Compound, Space group, Case, Method, mh* (harmonic average over directions) [m_e], ΔE vs. the undeformed cell [meV per atom], Mean in-plane stress (negative in compression) [GPa]
Mg3BeS2Se2, "R3m, #160", -0.75% (10-10) biaxial strain, r2SCAN, 0.671, 0.703, -0.657